DFT results

| formula | space group | functional | shear modulus [GPa] | Young's modulus [GPa] |
|---|---|---|---|---|
| orthorhombic Lu₂SeS₂ | Immm, orthorhombic | r2SCAN+rVV10 | 35 | 87 |